We ran r²SCAN+rVV10 on a P-3m1 hexagonal La$_{2}$O$_{3}$ (0001) film, free-standing, 4 cation layers (3.9 × 3.9 × 6.1 Å cell setting, 2×2 lateral supercell, uptake of 3 HF per 53 Å² of each surface) (remark: not checked against measurements; the film left that phase as it relaxed, and what it became depends on the search; the phase may yet survive in DFT) and found that its mean bond length in cation layer 1 (counted from the surface, mean of both faces) is 2.473 Å and its mean bond length in cation layer 2 (counted from the surface, mean of both faces) is 2.434 Å.
We ran DD-PBE0 on HSE06 geometries on an O vacancy defect in zircon-type ZrSiO$_{4}$ (charge +1, spin 1/2, about Cs symmetry, nucleus: Zr with 7 O at 2.03 to 2.27 Å, 3.78 Å from the atom with the most spin) (remark: this charge is never the stable one; the isotropic part is numerically unsure by about 3 MHz; the isotropic part lacks core polarization) and found that its isotropic ⁹¹Zr hyperfine coupling a is -9.52 MHz.
We ran r²SCAN+rVV10 on Co on Mo(110)-supported pseudomorphic bilayer Nb (one adatom) (remark: not checked against measurements; functionals disagree on its spin; the added element's arrangement is assumed) and found that its hopping diffusion barrier in the easiest direction is 0.256 eV.
When an interstitial H atom next to a Ti dopant on a Hf site in ordered Hf$_{0.5}$Zr$_{0.5}$O$_{2}$ (space group #7) (polar orthorhombic phase, alternating Hf/Zr (001) layers, charge state 0, S = 1/2, approximately C1 symmetry) is calculated with HSE06 hybrid DFT, the net spin on all the H atoms is 0.01 electrons, the net spin on all the Hf atoms is 0.00 electrons, the net spin on all the O atoms is 0.07 electrons, the net spin on all the Ti atoms is 0.90 electrons and the net spin on all the Zr atoms is 0.01 electrons.
When an O atom (bonded to 2 In and 1 Ga; to 2 In and 2 Ga without the defect; 2.75 Å from the defect) at an O vacancy holding two H (charge 0; as two H on metals; the missing O was bonded to 3 Ga; nearest metals Ga at 2.1 Å, Ga at 2.3 Å, Ga at 2.9 Å, Zn at 3.0 Å and Ga at 3.2 Å) in amorphous indium gallium zinc oxide with an atomic ratio of In:Ga:Zn = 1:4:1 is calculated with r2SCAN meta-GGA (remark: not checked against measurements; a learned potential made the glass; includes a lasting rearrangement of the glass; with the core hole its sign may differ), the initial-state O 1s binding-energy shift (relative to its element's mean in the defect-free film) is -0.30 eV and the initial-state O 1s binding-energy shift (relative to the same atom without the defect) is -0.12 eV.
When an O atom (bonded to 2 Ga and 1 Zn at 1.83 to 1.89 Å) in amorphous gallium-zinc oxide (1:2 Ga:Zn) (non-defective cell, melt-quench realization 3) is calculated with r²SCAN with semicore states (remark: such values missed their lab check; a learned potential made the glass), the quadrupole coupling C_Q of ¹⁷O is 5.97 MHz.
We ran r²SCAN+rVV10 on Sr-doped antipolar orthorhombic Pbca Hf$_{0.5}$Zr$_{0.5}$O$_{2}$ with 3.12% Sr on the cation sites and 1.56% charge-compensating O vacancies on the O sites (epitaxially strained to the (001) plane of the polar phase at -2% biaxial strain, in its own lowest-energy orientation, single Zr$_{16}$Hf$_{15}$SrO$_{63}$ SQS) (remark: not checked against measurements) and found that its energy relative to the polar Pca21 film is -46.7 meV per formula unit.
We ran r²SCAN molecular dynamics on the recoil ejection of F from the surface of fluorinated monoclinic HfO$_{2}$($\bar{1}$11) at a coverage of 18.3 F nm⁻² (11.14 eV recoil of the topmost F atom (1 F-Hf bond to the surface) at 50° to the outward normal, random open azimuth, 1.31 nm² supercell, 0 K, one trajectory) and found that its gain in potential energy (at 7.96 fs) is 2.47 eV, its gain in potential energy (at 18.35 fs) is 4.80 eV, its gain in potential energy (at 30.29 fs) is 5.92 eV, its gain in potential energy (at 43.11 fs) is 6.27 eV and its gain in potential energy (at 57.76 fs) is 6.49 eV.
When interstitial B in α-quartz SiO2 (space group P3221) (net spin 0 μB at charge +1 and 1 μB at charge 0, in a metastable form at charge +1) is calculated with HSE06 hybrid DFT (remark: one charge is never the lowest (negative U)), the transition level above valence band (+1/0) is 4.66 eV and the transition level below conduction band (+1/0) is 3.16 eV.
When chlorine-assisted abstraction CH$_{3}$CH$_{2}$OH* + Cl* → CH$_{3}$CH$_{2}$O* + HCl* on Ir(111) precovered with 7.8 Cl per nm² (surface cell area 1.03 nm²) is calculated with r²SCAN+rVV10//rev-vdW-DF2 (remark: the same calculation in rev-vdW-DF2 missed its lab check on clean surfaces' barriers; the layer rearranges into a higher form than its reference, and a lower one may exist; the barrier may be too high, as the path starts above the reactants' lowest state; the search may have missed a lower arrangement of the layer), the activation barrier from the separately adsorbed reactants is 1.66 eV and the reverse activation barrier from the separately adsorbed products is 0.50 eV.
We ran CCSD(T)//ωB97X-D3(BJ) on the gas-phase dissociative ionization e⁻ + GeMe3(iPr) → GeMe3 + iPr⁺ + 2 e⁻ (remark: not checked against measurements) and found that its thermochemical threshold energy at 0 K is 10.66 eV.
We ran r2SCAN meta-GGA on Zn$_{2}$SnO$_{4}$ (P$_{4122}$), with 6.25% of Zn replaced by Ti (1.5 × 10^21 cm^-3) (charge-neutral periodic doping, site bonded to 6 oxygen atoms, cell fixed to the undoped r2SCAN lattice, dopant site symmetry 2, no spin-orbit interaction) (remark: not checked against measurements) and found that its shift on doping of the lowest level into which the valence band edge splits (majority spin) is -0.416 eV, its spectral weight of the lowest level into which the valence band edge splits (majority spin) is 11 %, its shift on doping of the second-lowest level into which the valence band edge splits (majority spin) is -0.082 eV, its spectral weight of the second-lowest level into which the valence band edge splits (majority spin) is 45 %, its shift on doping of the third-lowest level into which the valence band edge splits (majority spin) is 0.016 eV and its spectral weight of the third-lowest level into which the valence band edge splits (majority spin) is 29 %.
We ran DD-PBE0 on HSE06 geometries on a Zr dopant on an Al site next to a Ti dopant on an Al site in 2H-aluminum nitride (charge 0, spin 1, about Cs symmetry, nucleus: N with 3 Al at 1.88 to 1.92 Å, 1 Ti at 2.04 Å and 1 Zr at 2.70 Å, 2.04 Å from the atom with the most spin) (remark: the ground state is unsure) and found that its isotropic ¹⁴N hyperfine coupling a is -2.20 MHz, its axial ¹⁴N hyperfine coupling b (A∥ = a + 2b) is -0.60 MHz, its quadrupole coupling eQVzz/h of ¹⁴N is -0.87 MHz and its net spin on the atom (in its Voronoi cell) is 0.057 electrons.
We ran r²SCAN+rVV10 on the ligand transfer Cl* + BBr3 → Br* + BClBr2, which hands Br to a top Mg atom (originally bonded to 5 Cl) on MgCl$_{2}$(10$\bar{1}$4) facet (1.56 nm² surface cell) (remark: the saddle may be that of another motion) and found that its zero-point correction to the activation barrier (from the adsorbed state) is 0.00 eV and its zero-point correction to the transition-state energy (relative to the separated reactants) is 0.01 eV.
We ran r2SCAN meta-GGA on an O atom (bonded to 3 In; 2.65 Å from the defect) at an O vacancy holding one H (charge -1; as H on metal; the missing O was bonded to 3 In and 1 Ga; nearest metals In at 2.2 Å, In at 2.6 Å, Ga at 2.7 Å, In at 2.8 Å and In at 3.3 Å) in amorphous indium gallium zinc oxide with an atomic ratio of In:Ga:Zn = 5:1:6 (remark: not checked against measurements; a learned potential made the glass; it may ionize in a larger cell; metals trap two of the electrons, and in HSE06 such forms are almost never as stable as charge +1; without the cell's charged background, about 0.2 eV higher per unit of positive charge; with the core hole its sign may differ) and found that its initial-state O 1s binding-energy shift (relative to its element's mean in the defect-free film) is -0.66 eV and its initial-state O 1s binding-energy shift (relative to the same atom without the defect) is -0.01 eV.
We ran r²SCAN with half a core hole on an O atom (neighbours Ga at 1.84 Å (which has 4 O), Ga at 1.97 Å (5 O), In at 2.09 Å (6 O)) in amorphous indium gallium zinc oxide with an atomic ratio of In:Ga:Zn = 2:3:1 (defect-free, melt-quenched sample 8, broadened by 1 eV, energy scale aligned to the experimental peak of ZnO) (remark: such values missed their lab check; a learned potential made the glass) and found that its onset of the O K-edge absorption (where the cross-section reaches 0.25 Mb) is 532.37 eV, its centroid of the O K-edge absorption (over 528 to 548 eV) is 538.81 eV, its peak energy of the O K-edge absorption (1st of 2 peaks) is 534.7 eV and its peak energy of the O K-edge absorption (2nd of 2 peaks) is 539.0 eV.
We ran transition-state theory on r²SCAN+rVV10 on a single Ir atom adsorbed on Au(111) at a biaxial strain of −1.5% (remark: not checked against measurements; functionals disagree on its spin) and found that its rate per path of hopping in the easiest direction (25 °C) is 5.6e+10 s⁻¹.
When the reaction Rh(MeCp)* + O* → Rh(cyclo[C(CH2)CHCHCHCH])* + OH* on Rh(100) is calculated with harmonic transition-state theory on optB88-vdW//rev-vdW-DF2 (remark: the same calculation in rev-vdW-DF2 missed its lab check on barriers; an adsorbate's ring lies on the surface, and has nearly left its metal; the barrier may be far too high, as the path may not begin at the reactant's lowest pose), the log10 of the backward rate constant in s⁻¹ (300 °C, per site at unit coverages) is 0.3.
We ran r²SCAN-D4/SMD//B3LYP-D4 on the NH$_{3}$-aided attack of water that breaks the Ge–Ge bond of the Ge cluster model GeH(GeH$_{3}$)$_{2}$-GeH$_{3}$ in the aqueous phase (with 3 extra water molecules treated explicitly, 1 mol L⁻¹ etchant, direct pathway involving no adduct) (remark: this method missed its lab check) and found that its Gibbs energy of the reactant complex relative to the separated reactants (25 °C) is 26.3 kJ/mol, its Gibbs energy of the intermediate relative to the separated reactants (with the bond broken and a new group on the center, 25 °C) is 116.8 kJ/mol, its Gibbs energy of the second transition state relative to the separated reactants (H transfer, 25 °C) is 124.4 kJ/mol and its Gibbs energy of the product complex relative to the separated reactants (25 °C) is 49.2 kJ/mol.
When the reaction AlH2(iPr-amd)* → AlH(iPr-amd)* + H* on Al-terminated NiAl(100) (iPr-amd: N,N'-diisopropylacetamidinate) is calculated with RPBE//rev-vdW-DF2 (remark: this method puts whole depositions too far uphill), the reaction energy (each species adsorbed separately) is -0.25 eV.
We ran r²SCAN on HSE06 geometries on a Mg dopant on a Ti site next to a F dopant on an O site in tetragonal STO (charge 0, spin 1/2, on the O site with 4 Sr and 2 Ti at a mean 2.49 Å, about C1 symmetry, nucleus: Mg with 5 O at 1.99 to 2.04 Å and 1 F at 2.02 Å, part of the defect, 2.04 Å from the atom with the most spin) (remark: this charge is never the stable one; some of the distortion may be the host's own; the isotropic part lacks core polarization) and found that its isotropic ²⁵Mg hyperfine coupling a is 1.95 MHz and its axial ²⁵Mg hyperfine coupling b (A∥ = a + 2b) is -0.18 MHz.
When a vanadium dopant on a Zr site in baddeleyite (zirconium dioxide) (charge -1, spin 1, about C1 symmetry, nucleus: Zr with 7 O at 2.08 to 2.27 Å, 3.42 Å from the atom with the most spin) is calculated with HSE06 hybrid DFT (remark: hardly checked against measurements for such a metal; the isotropic part is numerically unsure by about 3 MHz; the isotropic part lacks core polarization), the principal ⁹¹Zr hyperfine value (smallest in size) is -1.91 MHz, the principal ⁹¹Zr hyperfine value (middle in size) is -2.16 MHz and the principal ⁹¹Zr hyperfine value (largest in size) is -2.86 MHz.
We ran HSE06 hybrid DFT on Hf on Al's site in Al4Sb3As (space group P-43m) (an ordered alloy) (remark: this method missed its lab check on levels) and found that its zero phonon line (hole capture at charge 0) is 1.10 eV, its relaxation energy (hole capture at charge 0) is 0.07 eV, its emission peak if radiative (hole capture at charge 0) is 1.02 eV and its emission width at 300 K (hole capture at charge 0) is 0.15 eV.
When an N atom (bonded to 2 C and Ta, and to Si of the surface) of intact adsorbed Ta(NMe2)5 on Si(100)-(2×1) with two F atoms per dimer, one at each end (at a coverage of 0.85/nm²) is calculated with HSE06 ΔSCF on r²SCAN+rVV10 geometries (remark: not checked against measurements; at best metastable, as a reacted form is lower), the core-level N 1s binding-energy shift (relative to N bonded to 2 C and Ta in gaseous Ta(NMe2)5, a mean over 5 such atoms) is 2.29 eV.
When hydrolysis of the In–As bond in the InAs cluster model In(OH)$_{2}$(H$_{2}$O)-AsH$_{2}$ by H2O in aqueous solution (neat H₂O, hydrolytic route, 2 added explicit H₂O) is calculated with LC-ωPBE-D3(BJ)/SMD//B3LYP-D4 (remark: this method missed its lab check; the metal has fewer neighbors than in many solids, so may react far more easily than its film; the metal may hold too few waters; ωB97M-V's barriers on metals are below measured ones), the Gibbs energy barrier at 25 °C (largest rise from the reactants or any minimum reached first) is 88.0 kJ/mol and the log10 of the Eyring rate per bond in s⁻¹ (25 °C, in pure water) is -2.6.
When the reaction 1/4 [Al(CH3)2Cl]2(g) + 1/4 [CuCl]4(g) → Cu(s) + 1/2 AlCl3(g) + CH3(g) is calculated with RPBE//rev-vdW-DF2 (remark: this method missed its lab check, putting depositions too far uphill), the electronic reaction energy is 1.11 eV, the reaction free energy with each gas at 1 bar (200 °C) is 0.38 eV, the reaction free energy with each gas at 1 bar (300 °C) is 0.25 eV and the reaction free energy with each gas at 1 bar (400 °C) is 0.12 eV.
We ran DD-r²SCAN + one-dimensional multiphonon theory with HSE06 coupling on an interstitial Pt atom in α-aluminum oxide (space group #167) (μ$_{tot}$(q = -1) = 1 μB, μ$_{tot}$(q = -2) = 0 μB, q = -2 in a metastable atomic configuration) (remark: one charge is never the lowest (negative U); depends on where the coupling is taken; such values missed their lab check badly, and real capture can be far faster) and found that its direct multiphonon capture cross-section at 300 K (electron capture at charge -1) is 5e-19 cm².
We ran HSE06 on r²SCAN+rVV10 geometries on the bilayer with ZrSe$_{2}$ below and ZrSSe above, AbC AcB stacking, ZrSSe layered S-Zr-Se from the bottom (registry given bottom first, anions in caps, strained to a shared lattice constant a) (remark: not checked against measurements) and found that its calculated band gap is 1.08 eV.
We ran rev-vdW-DF2 on the reaction ScCp2Cl* → Sc(cyclo[CCHCHCHCH])CpCl* + H* on Al/Sc-terminated Al3Sc(111) precovered with 10.3 H per nm² (2.03 nm² cell) (remark: this method missed its lab check on clean surfaces' barriers) and found that its activation barrier from the adsorbed reactant is 1.22 eV and its energy of the transition state less that on the clean surface, both relative to the gas is 0.88 eV.
We ran ωB97M-V/C-PCM//B3LYP-D4 on Si–Si bond cleavage in the silicon cluster model SiH$_{3}$-SiH$_{3}$ by NH$_{2}$O⁻ in aqueous solution (1 M etchant, 3 more waters treated explicitly, associative channel) (remark: this method missed its lab check; in ωB97M-V/SMD it lies below a neighboring minimum, so is no barrier from that side; the vibrations don't confirm a saddle) and found that its Gibbs energy of the second transition state relative to the separated reactants (Si-O forms and Si-Si breaks, 25 °C) is 31.8 kJ/mol.
We ran DFT (PBEsol) on an Al vacancy defect next to an interstitial Ru atom in trigonal Ni$_{2}$Al$_{3}$ (space group #164) (vacancy on the 1a Al site, in a hole beside the vacant site) (remark: not checked against measurements) and found that its formation energy relative to that of Ru on Al's site, at the 1a Al site is -0.90 eV, its formation energy relative to that of Ru's most stable site (extreme Ni-rich limit, where a native defect costs no energy) is 2.42 eV, its formation energy relative to that of Ru's most stable site (extreme Al-rich limit, where a native defect costs no energy) is 3.18 eV and its formation energy relative to that of Ru's most stable site (chemical potentials midway between their two extremes) is 2.72 eV.
When the aqueous cleavage of the Ge-O bond of Ge(OH)3-OSiH3 (a cluster model of SiGe's oxide) by OH⁻ (6 further explicit waters, etchant at 1 mol/L, associative path) is calculated with ωB97M-V/C-PCM//B3LYP-D4 (remark: this method missed its lab check), the Gibbs energy barrier at 25 °C (largest rise from the reactants or any minimum reached first) is 34.9 kJ/mol and the log10 of the Eyring rate per bond in s⁻¹ (25 °C, 1 mol/L of etchant) is 6.7.